{"compound": "ZrGe2/CdS(000-1) Schottky contact", "method": "r2SCAN", "interfacial energy per unit area (γ_int) [J/m²]": -1.04}
{"compound": "Cc Ga2Se3(010) on Ia-3 Ho2O3(110)", "method": "r2SCAN+rVV10", "ideal work of separation [J/m²]": 1.46, "shortest distance across the interface [angstrom]": 1.86, "interfacial dipole [eV]": 2.46}
{"compound": "I41/a CaWO4(001)/R-3m BaGeF6(10-10) interface", "method": "r2SCAN+rVV10", "ideal work of separation [J/m²]": 0.469, "shortest distance across the interface [angstrom]": 2.38, "interfacial dipole [eV]": 0.333}
{"compound": "GdSi2 on Ge(111)", "method": "r2SCAN with HSE06 band edges", "remark": "4f levels left out", "Schottky barrier height for electrons [eV]": 0.435, "Schottky barrier height for holes [eV]": 0.218}
{"compound": "P4/mbm V3B2(100)/Cmcm Sr3Sn2O7(100)", "method": "r2SCAN+rVV10 with HSE06 band edges", "remark": "this method failed a lab check: a barrier's change between two metals on one substrate", "Schottky barrier height for electrons [eV]": -0.183, "Schottky barrier height for holes [eV]": 4.31}
{"compound": "R-3m Ge4As2Te7(0001)/Immm Sr2PdO3(001) interface", "method": "r2SCAN+rVV10", "ideal work of separation [J/m²]": 0.437, "shortest distance across the interface [angstrom]": 3.22, "interfacial dipole [eV]": 1.17}
{"compound": "R-3m Ba2NF(10-14)/Pm-3m BaSnO3(100) interface", "method": "r2SCAN+rVV10", "ideal work of separation [J/m²]": 3.03, "shortest distance across the interface [angstrom]": 2.08, "interfacial dipole [eV]": -1.58}
{"compound": "Zr5GaSn3", "space_group": "P63/mcm", "method": "r2SCAN", "calculated band gap [eV]": 0.00}
{"compound": "F-43m LiZnP(110) on I-42d CuGaSe2(110)", "method": "r2SCAN+rVV10 with HSE06 band edges", "valence band offset Ev(film) − Ev(substrate) [eV]": 0.246, "conduction band offset Ec(film) − Ec(substrate) [eV]": 0.734}
{"compound": "Ti6Ge2C", "space_group": "P-3m1", "method": "r2SCAN", "shear modulus μ [GPa]": 65, "E-modulus [GPa]": 168}
{"compound": "bilayer with Bi2Te3 on top of BiTeCl", "method": "r2SCAN+rVV10", "interlayer binding energy [meV/Å²]": 10.6, "van der Waals gap [angstrom]": 3.44, "interfacial dipole [eV]": -0.0282}
{"compound": "Fm-3m TaC(100)/C2/m As2Te3(001) interface", "method": "r2SCAN+rVV10", "shortest distance across the interface [angstrom]": 2.68, "interfacial dipole [eV]": -0.898}
{"compound": "F-43m GaAs(110) with a Fm-3m Xe(100) overlayer", "method": "r2SCAN+rVV10 with HSE06 band edges", "valence band offset Ev(film) − Ev(substrate) [eV]": -2.92, "conduction band offset Ec(film) − Ec(substrate) [eV]": 2.74}
{"compound": "WSi2/Ge(110) Schottky contact", "method": "r2SCAN with HSE06 band edges", "Schottky barrier height for electrons [eV]": 0.566, "Schottky barrier height for holes [eV]": 0.0868}
{"compound": "P-3m1 SnSe2(0001) on Cmcm KCuO2(010)", "method": "r2SCAN+rVV10", "ideal work of separation [J/m²]": 0.258, "shortest distance across the interface [angstrom]": 3.22, "interfacial dipole [eV]": 2.50}
{"compound": "bilayer with PtTeSe on top of ZrS2", "method": "HSE06 with r2SCAN's spin-orbit shift", "calculated bandgap of the bottom layer [eV]": 1.98, "calculated bandgap of the top layer [eV]": 1.13}